{"compound": "Au2InAl3", "space_group": "R-3m", "system": "(0001) surface, slab: large", "method": "RPBE", "adsorption energy of O by RPBE [eV]": 0.69}
{"compound": "B₈PtTi₅", "space_group": "Pmmm, orthorhombic", "system": "element: Pt", "method": "DFT-r2SCAN", "surface energy of the lowest termination of the easiest face [J/m²]": 2.56}